DFT results

Formula; Space group; System; Method; Remark; Substitution energy [eV]
InGa6As7; R3; C_As (site 2 of 3), 1 in 14; DFT (PBEsol); -; 2.49
HfTiGe2O8; Cm; N_O (site 4 of 8), 1 in 24; hybrid DFT (HSE06); -; 4.73
CaAl2O4; P21/m; Hf substituting for Al (site 2 of 2), 1 in 8; PET-OMat-S (machine-learned potential); -; 1.87
Ti4CuGaN2; P-6m2; Au_Cu, 1 in 4; SevenNet-0 (machine-learned potential); -; -0.61
Cu3PSe4; Pmn21; I substituting for Se (site 3 of 3), 1 in 16; DFT (r2SCAN); -; 0.85
InSn; P-6m2; Pb_In, 1 in 18; DFT (PBEsol); -; 0.01
B2 TiRu; -; Er-on-Ru substitution, 1 out of 16; MACE-MPA-0 (machine-learned potential); -; 3.84
ordered PtSe1.2Te0.8; P3m1; S_Se (site 4 of 6), 1 in 18; rev-vdW-DF2; doubtful: it includes the strain energy of another functional's geometry; -0.09
Ti2Sn; P63/mmc; Si_Sn, 1 in 12; DFT (PBEsol); -; -0.63
Ba5Al5Sn; P-6m2; Bi_Sn, 1 in 4; DFT (r2SCAN); -; -0.90
TiWRu3Co3; P-4m2; Hf_Ti, 1 in 4; PET-OMAD-S (machine-learned potential); -; 0.15
CrB-type ScSi; Cmcm; Ta substituting for Sc, 1 in 14; MS-PBEl; doubtful: it includes the strain energy of another functional's geometry; 1.12
Au6CuIn3; R-3; Pd_Au (next to 5 Au, 1 Cu and 5 In), 1 in 24; DFT (PBEsol); -; -0.46
MgZr12Al3; P4/mmm; Sn_Al (site 1 of 2), 1 in 6; DFT (PBEsol); -; -0.39
C40 CrSi2; -; Ir_Cr, 1 in 9; DFT (PBEsol); -; 1.89
stannite Cu2HgSnS4; -; vanadium atom occupying a Sn lattice site, 1 in 4; MACE-MPA-0 (machine-learned potential); -; -1.09
Ni3Sn; I4/mmm; Bi substituting for Sn, 1 in 8; r2SCAN+SOC; -; 1.57
Sc2ZnGa; P4/mmm; Sn_Ga, 1 in 8; PET-OMat-S (machine-learned potential); -; 0.12
orthorhombic SiS2; -; Ir_Si, 1 in 16; rVV10; -; 3.08
Y3TiFe8; Cm; Zn_Fe (site 2 of 4), 1 in 24; DFT (PBEsol); doubtful; -0.03
Ge8SSe3Te4; Pm; As_Te (site 4 of 4), 1 in 8; r2SCAN+rVV10; -; 0.55
GeS; Amm2; Sn_Ge (4-fold site), 1 in 12; r2SCAN+rVV10; -; -0.47
hexagonal WC; P-6m2; Fe substituting for W, 1 in 18; hybrid DFT (HSE06); -; 3.84
calcium titanate-type MgAl2O4; -; P_O (next to 2 Al and 2 Mg), 1 in 40; BEEF-vdW; -; 9.27
Zr2NiAl8; P4/mmm; Co_Ni, 1 in 4; SevenNet-l3i5 (machine-learned potential); -; 0.03
SrPd4In; F-43m; Au substituting for Pd, 1 in 16; DFT (r2SCAN); -; -0.18
WMoSi3C5; R3m; Ge_C (next to 1 Mo and 3 Si), 1 in 20; WC; doubtful: it includes the strain energy of another functional's geometry; 2.53
Sn3Ge4Si5; Pm; P_Ge (next to 2 Ge and 2 Si), 1 in 8; hybrid DFT (HSE06); -; 0.64
YNb2Al4; I4/mmm; Ta_Nb, 1 in 8; r2SCAN+SOC; doubtful: it includes the strain energy of another functional's geometry; 0.17
Cu2ZnAl2; P2/c; Mg_Zn, 1 in 6; r2SCAN+D3(BJ); doubtful: it includes the strain energy of another functional's geometry; 0.16
MgNb2Ir2; P4/mbm; W_Nb, 1 in 12; r2SCAN+SOC; -; 1.05
BaPt4B4; I4/m; C substituting for B, 1 in 12; r2SCAN+SOC; doubtful: it includes the strain energy of another functional's geometry; 2.48